Simulation summary

rhombohedral BaThFe$_{6}$Ir$_{2}$Sb$_{24}$ (space group R$\bar{3}$, No. 148), (10$\bar{1}$1)-oriented surface, spin-unpolarized
functional: r2SCAN
specific surface energy: 0.87 J m-2

rhombohedral NaSnCl$_{3}$ (space group R3c, No. 161), (11$\bar{2}$6)-oriented surface
functional: r2SCAN
specific surface energy: 0.15 J m-2

orthorhombic GaAs$_{5}$ (space group Pna2$_{1}$, No. 33), (1 3 0)-oriented surface
functional: r2SCAN+rVV10
remark: perhaps lowered by a distortion
specific surface energy: 0.33 J m-2

monoclinic LiAl$_{2}$NbN$_{4}$ (space group P2$_{1}$, No. 4), (1 0 $\bar{3}$)-oriented surface
functional: r2SCAN
remark: perhaps lowered by a distortion
specific surface energy: 1.75 J m-2